Q: What does MS1 give for a neutral As vacancy (V(As)) in BaTiNiAs₂ [No. 119] (25-atom cell, from the pure elements) (remark: doubtful: it includes the strain energy of another functional's geometry)?
A: The defect formation enthalpy ΔH_f is 3.4 eV.

Q: What does HSE give for a neutral O vacancy (V(O)) (site 1 of 3) in Y₃O₄Cl [No. 63] (32-atom cell, from the pure elements)?
A: The defect formation enthalpy ΔH_f is 6.7 eV.

Q: What does PET-OMAD-S (machine-learned potential) give for a neutral Te vacancy (V(Te)) (site 1 of 3) in Pb₈Se₃Te₅ [No. 10] (32-atom cell, from the pure elements)?
A: The defect formation enthalpy ΔH_f is 1.9 eV.

Q: What does PET-MAD-S 1.6 (machine-learned potential) give for a neutral Mg vacancy (V(Mg)) (13-fold site) in Mg₆YAg₄ [No. 187] (33-atom cell, from the pure elements)?
A: The defect formation enthalpy ΔH_f is 1.4 eV.

Task: estimate the GGA-PBEsol result for a neutral Si vacancy (V(Si)) in Zn₂GeSi₂O₈ [No. 2] (26-atom cell, from the pure elements) (remark: doubtful: it relaxed to a cell whose proportions differ from the given one's by over 8%).
Answer: defect formation enthalpy ΔH_f 12.2 eV

Task: estimate the r²SCAN+D3(BJ) result for a neutral Ga-on-Se antisite defect (Ga(Se)) (site 3 of 3) in Ga₄Se₃S [No. 187] (48-atom cell, from the pure elements).
Answer: defect formation enthalpy ΔH_f 3.4 eV

Q: What does r²SCAN give for a neutral H vacancy (V(H)) in BaGaGeH [No. 156] (36-atom cell, from the pure elements)?
A: The defect formation enthalpy ΔH_f is 0.7 eV.

Q: What does r²SCAN give for a neutral Y interstitial (Yᵢ) in YPtSi [No. 62] (24-atom cell, from the pure elements)?
A: The defect formation enthalpy ΔH_f is 4.9 eV.

Q: What does OFR2 give for a neutral Ni vacancy (V(Ni)) (site 2 of 5) in Ni₈Ge₃Si [No. 44] (36-atom cell, from the pure elements) (remark: doubtful: it includes the strain energy of another functional's geometry)?
A: The defect formation enthalpy ΔH_f is 0.3 eV.

Q: What does MACE-MPA-0 (machine-learned potential) give for a neutral As interstitial (Asᵢ) in SrAs [No. 71] (32-atom cell, Sr-rich)?
A: The defect formation enthalpy ΔH_f is 2.1 eV.

Q: What does r²SCAN+rVV10 give for a neutral Pt vacancy (site 1 of 4) in Pt4SSe5Te2 [P1] (24-atom cell, from the pure elements)?
A: The defect formation enthalpy ΔH_f is 2.8 eV.

Q: What does SevenNet-0 (machine-learned potential) give for a neutral Mn-on-Na antisite (site 3 of 3) in Na2MnSiSe4 [P-4] (32-atom cell, from the pure elements)?
A: The defect formation enthalpy ΔH_f is 1.8 eV.

Q: What does HSE give for a neutral Se vacancy (site 1 of 2) in Cd8S3Se3Te2 [Pm] (32-atom cell, from the pure elements) (remark: doubtful: it includes the strain energy of another functional's geometry)?
A: The defect formation enthalpy ΔH_f is 3.1 eV.

Q: What does GGA-PBEsol give for a neutral Pd vacancy (Vac(Pd)) (site 3 of 5) in ScVPd₁₄ [No. 123] (32-atom cell, from the pure elements)?
A: The defect formation enthalpy ΔH_f is 1.9 eV.

Q: What does r²SCAN give for a neutral La vacancy (V(La)) in LaCu₂O₄ [No. 88] (28-atom cell, from the pure elements) (remark: doubtful)?
A: The defect formation enthalpy ΔH_f is 11.1 eV.

Q: What does GGA-PBEsol give for a neutral Sc-on-Zr antisite in Sc3ZrSn2 [P-4m2] (24-atom cell, from the pure elements)?
A: The defect formation enthalpy ΔH_f is -0.2 eV.

Task: estimate the r²SCAN+rVV10 result for a neutral Sb vacancy (V(Sb)) (next to 1 Ga and 3 In) in In₃Ga₂Sb₅ [No. 8] (30-atom cell, from the pure elements).
Answer: defect formation enthalpy ΔH_f 2.6 eV

Task: estimate the HSE result for a neutral Ag vacancy (V(Ag)) in Y₃Ag₂Al [No. 164] (36-atom cell, from the pure elements) (remark: doubtful: it includes the strain energy of another functional's geometry).
Answer: defect formation enthalpy ΔH_f 1.2 eV

Q: What does r²SCAN+SOC give for a neutral Te vacancy (V(Te)) (site 3 of 4) in CdZn₅Te₆ [No. 146] (24-atom cell, from the pure elements) (remark: doubtful: it includes the strain energy of another functional's geometry)?
A: The defect formation enthalpy ΔH_f is 3.4 eV.

Q: What does HSE give for a neutral La vacancy (V(La)) (site 1 of 3) in CaLa₃Pt₂ [No. 26] (24-atom cell, from the pure elements) (remark: doubtful: it includes the strain energy of another functional's geometry)?
A: The defect formation enthalpy ΔH_f is 1.5 eV.

Q: What does GGA-PBEsol give for a neutral Hf vacancy (site 2 of 3) in Hf3Ti2W3C4 [P3m1] (48-atom cell, from the pure elements)?
A: The defect formation enthalpy ΔH_f is 4.7 eV.

Task: estimate the SevenNet-0 (machine-learned potential) result for a neutral Al-on-B antisite defect (Al(B)) in AlB₄N₅ [No. 82] (30-atom cell, from the pure elements).
Answer: defect formation enthalpy ΔH_f 1.3 eV

Task: estimate the r²SCAN result for a neutral Se interstitial (Seᵢ) in Co₅Se₈ [No. 119] (26-atom cell, Co-rich).
Answer: defect formation enthalpy ΔH_f 2.8 eV

Q: What does r²SCAN give for a neutral Cd vacancy (V(Cd)) (site 3 of 4) in Cd₂SSe [No. 8] (32-atom cell, from the pure elements)?
A: The defect formation enthalpy ΔH_f is 4.2 eV.

Q: What does GGA-PBEsol give for a neutral Hf-on-Sb antisite defect (Hf(Sb)) (next to 3 Hf and 3 Zr) in HfZr₃Sb₂As₂ [No. 156] (32-atom cell, from the pure elements)?
A: The defect formation enthalpy ΔH_f is 4.7 eV.

Q: What does r²SCAN+D3(BJ)-ATM give for a neutral Mo vacancy (V(Mo)) in W₃Mo [No. 12] (32-atom cell, Mo-rich)?
A: The defect formation enthalpy ΔH_f is 3.5 eV.

Task: estimate the DFT-LDA result for a neutral Sn vacancy in Ru2InSn [P4/mmm] (32-atom cell, from the pure elements) (remark: doubtful: it includes the strain energy of another functional's geometry).
Answer: defect formation enthalpy ΔH_f 3.7 eV

Q: What does optPBE-vdW give for a neutral Si-on-W antisite defect (Si(W)) (15-fold site) in W₉NiSi₆ [No. 5] (32-atom cell, from the pure elements) (remark: doubtful: it includes the strain energy of another functional's geometry)?
A: The defect formation enthalpy ΔH_f is 1.3 eV.

Task: estimate the DFT-LDA result for the neutral Cu interstitial (Cuᵢ) in TlIrCrO₆ [No. 149] (27-atom cell, from the pure elements) (remark: doubtful: it includes the strain energy of another functional's geometry).
Answer: defect formation enthalpy ΔH_f -0.1 eV

Task: estimate the r²SCAN result for a neutral Si vacancy (V(Si)) (5-fold site) in Ba₂ZnGa₄Si₃ [No. 115] (30-atom cell, from the pure elements).
Answer: defect formation enthalpy ΔH_f 1.4 eV

Q: What does vdW-DF-C09 give for a neutral P interstitial (Pᵢ) in Y₈P₃Se₄S [No. 166] (32-atom cell, from the pure elements) (remark: doubtful: it includes the strain energy of another functional's geometry)?
A: The defect formation enthalpy ΔH_f is 2.0 eV.

Q: What does HSE give for a neutral Ge vacancy (V(Ge)) (site 3 of 3) in Sn₂Si₆C₅Ge₃ [No. 6] (32-atom cell, from the pure elements) (remark: doubtful: it includes the strain energy of another functional's geometry)?
A: The defect formation enthalpy ΔH_f is 1.0 eV.